First-principles data

Q: What does ωB97M-V//r2SCAN+rVV10 with a CCSD(T) cluster correction give for the reaction O-H* + SiMe3(NMe2) + MeNH2 → O-SiMe3* + HNMe2 + MeNH2 (first ligand exchange) on α-cristobalite SiO2(101) with 4.9 single silanols per nm² (1.63 nm² cell) (remark: r2SCAN+rVV10 missed its lab check on barriers; a higher saddle may lie on the way; a lower path may exist)?
A: The ΔE‡ (from the adsorbed state) is 1.15 eV, the transition-state energy relative to the separated reactants is -0.57 eV and the ΔE‡_rev (adsorbed products) is 0.94 eV.

Task: estimate the rev-vdW-DF2//r2SCAN+rVV10 result for the etch step *MoCl2 + *Cl → MoCl3(g) (the Mo is an adatom, and takes Cl from the terrace) on Mo(110) with 3.6 Cl/nm² on the terrace (1.12 nm² surface cell) (remark: not checked against measurements; a higher saddle may lie on the way; other bonds change too).
Answer: kinetic barrier 1.20 eV and barrier for the reverse step, starting from the adsorbed products 0.07 eV

Task: estimate the RPBE//r2SCAN+rVV10 result for the etch step (*Ge)SiCl3 + HCl(g) → *GeH + SiCl4(g) (HCl breaking the last Si-Ge back bond; once the site has reacted with 2 Cl2; Ge in place of two of the site's Si neighbours) on Si(100)-(2×1), with one Cl on each dimer atom (1.18 nm² cell) (remark: r2SCAN+rVV10 missed its lab check on barriers; a higher saddle may lie on the way; a lower path may exist; includes the strain of a crowded layer; other bonds change too).
Answer: activation energy from an intermediate 3.82 eV, transition-state energy relative to the separated reactants 0.19 eV and barrier for the reverse step, starting from the adsorbed products 3.96 eV

Q: What does ωB97M-V//r2SCAN+rVV10 give for the etch step (*F)3(*O)2(*OH)HfF → the surface without it + HfF4(g) (HfF4 leaving; once the site has reacted with 4 HF) on bare a-HfO2 (1.19 nm² surface cell) (remark: not checked against measurements; one patch of a glass that a learned potential made; the products lie above the transition state; the saddle covers only part of the step)?
A: The kinetic barrier is 2.08 eV and the highest overall barrier between any state and a later state, with the desorption step counted is 4.20 eV.

Task: estimate the RPBE//r2SCAN+rVV10 result for the reaction SiH4(g) + Cl* → H* + SiH3Cl(g) (exchange with a surface group; the two bonds swap partners) at a surface Ge atom next to Ge on Cl-terminated Si(001)-(2×1) (2.36 nm² surface cell) (remark: not checked against measurements; a higher saddle may lie on the way; other bonds change too; the saddle covers only a later part of the step).
Answer: ΔE‡ (from the adsorbed state) 2.00 eV, transition-state energy relative to the separated reactants 2.07 eV and ΔE‡_rev (adsorbed products) 1.38 eV

Task: estimate the RPBE//r2SCAN+rVV10 result for the etch step Cl2(g) → Cl (on 1 Al) + Cl (on 1 O) (Cl2 breaking its Cl-Cl bond) on bare alpha-Al2O3(0001) (1.37 nm² surface cell) (remark: not checked against measurements).
Answer: barrier height measured from the adsorbed state 0.61 eV, transition-state energy relative to the separated reactants 0.37 eV and backward reaction barrier 0.56 eV

Task: estimate the RPBE//r2SCAN+rVV10 result for the reaction Ge-H* + WF6 → Ge-WF5* + HF (ligand exchange on a hydrogen-ended surface) on H-terminated Ge(100)-(2×1) with one H per dimer atom (1.28 nm² surface cell) (remark: not checked against measurements).
Answer: ΔE‡ (from the adsorbed state) 1.81 eV, transition-state energy relative to the separated reactants 2.01 eV, ΔE‡_rev (adsorbed products) 0.58 eV and energetic span δE, max(E_j − E_i) with state j after state i, desorption included 2.01 eV

Task: estimate the HSE06-D3(BJ)//r2SCAN+rVV10 result for the reaction Mg(C5H5)2(g) → MgC5H5* + C5H5* (dissociative adsorption; MgC5H5 goes to the Ga atom and C5H5 to the N atom) at two top atoms that surface each other across a trough (bare Ga and bare N) on clean (11-20) face of GaN (1.14 nm² surface cell) (remark: r2SCAN+rVV10 missed its lab check on barriers; a higher saddle may lie on the way; a lower path may exist; crowded by its periodic images; one fragment hasn't reached its own site; the saddle covers only a later part of the step).
Answer: ΔE‡ (from the adsorbed state) 2.93 eV, transition-state energy relative to the separated reactants 0.82 eV, backward reaction barrier 1.79 eV and effective energy barrier (largest climb from any state to any later state on the path) 2.93 eV

Task: estimate the HSE06-D3(BJ)//r2SCAN+rVV10 result for the reaction Ru(tmm)(CO)2* + H2 → Ru(tmm)(CO)(H2)* + CO on amorphous Si3N4 with 4.3 NH2 and 4.3 NH per nm², carrying the product of Ru(tmm)(CO)3 → Ru(tmm)(CO)2* + CO (1.16 nm² supercell) (remark: not checked against measurements; a lower path may exist; its edge-sharing tetrahedra may be unusually reactive; one patch of a glass that a learned potential made; the slab has a lower form).
Answer: barrier height measured from the adsorbed state 2.01 eV and transition-state energy relative to the separated reactants 1.90 eV

Task: estimate the RPBE//r2SCAN+rVV10 result for the ligand transfer F* + BCl3 → Cl* + BFCl2, which hands Cl to a top Mg atom (originally bonded to 5 F) on (110) MgF2 surface (1.58 nm² surface cell) (remark: r2SCAN+rVV10 missed its lab check on barriers; no saddle was found; the ligand ends on another atom).
Answer: barrier height measured from the adsorbed state -0.26 eV

Q: What does optB88-vdW//r2SCAN+rVV10 give for the reaction C2H5S* → C2H4 + SH* at a full inhibitor layer of diethyl sulfide (bound by Et2S → C2H5S* + C2H5*; 2.7 per nm²) on clean W(110) surface (1.48 nm² supercell) (remark: r2SCAN+rVV10 missed its lab check on layers' densities and losses; a higher saddle may lie on the way)?
A: The energy barrier to reaction is 1.41 eV.

Q: What does rev-vdW-DF2//r2SCAN+rVV10 give for the reaction C2H3O2* + H2 → AcOH + H* at a full inhibitor layer of acetic acid (bound by AcOH + OH* → C2H3O2* + H2O; 5.6 per nm²) on Cu2O(100) with 5.6×10¹⁴ cm⁻² bridging OH (copper native oxide model) (1.43 nm² supercell) (remark: r2SCAN+rVV10 missed its lab check on layers' densities and losses; a lower path may exist; the reference surface relaxed to a lower form)?
A: The barrier height measured from the adsorbed state is 0.85 eV and the transition-state energy relative to the separated reactants is 0.82 eV.

Q: What does RPBE//r2SCAN+rVV10 give for the reaction Al (second layer) + Ge (top layer) → Al (top layer) + Ge (second layer) (direct exchange between the top two layers; the two bonded atoms swap places directly, with no adatom or vacancy to help) on clean Ge(001)-2×1 (2.56 nm² cell) (remark: not checked against measurements; its electronic state is in doubt)?
A: The ΔE‡ is 0.79 eV and the backward reaction barrier is 1.11 eV.

Task: estimate the rev-vdW-DF2//r2SCAN+rVV10 result for the reaction SiCl2(g) + Cl* → SiCl3* (insertion in a surface bond) at a surface Si atom on Cl-covered Si(001)-2×1, with one C atom just under the site (2.36 nm² cell) (remark: not checked against measurements).
Answer: ΔE‡ (from the adsorbed state) 0.33 eV, transition-state energy relative to the separated reactants 0.04 eV, backward reaction barrier 1.09 eV and effective energy barrier (largest climb from any state to any later state on the path) 0.33 eV

Task: estimate the r2SCAN+rVV10 result for the reaction O-H* + SiMe3(NMe2) → O-SiMe3* + HNMe2 (SiMe3(NMe2) = (dimethylamino)trimethylsilane) on OH-terminated amorphous InGaZnO4 (6.9 OH nm⁻²) (1.16 nm² supercell) (remark: this method missed its lab check on barriers; one patch of a glass that a learned potential made; the slab has a lower form).
Answer: barrier height measured from the adsorbed state 0.54 eV and transition-state energy relative to the separated reactants -0.48 eV

Q: What does rev-vdW-DF2//r2SCAN+rVV10 give for the reaction MeSH → SMe* + H* (by S-H scission; MeSH = methanethiol) on clean Cu(111) surface (0.88 nm² supercell) (remark: r2SCAN+rVV10 missed its lab check on barriers)?
A: The barrier height measured from the adsorbed state is 0.47 eV and the transition-state energy relative to the separated reactants is -0.21 eV.